{"compound": "hexagonal Pt2SnBi", "space_group": "P-6m2, #187", "system": "(11-20) face, 10.6 Å film", "method": "AM05", "remark": "doubtful", "density of electronic states g(E) within roughly 0.2 eV on either side of the Fermi level [states/eV per atom]": 0.459}
{"compound": "tetragonal Ag2CuAsS4", "space_group": "I-4, #82", "method": "DFT-PBEsol", "calculated ε(lowest unoccupied) − ε(highest occupied) [eV]": 0.105}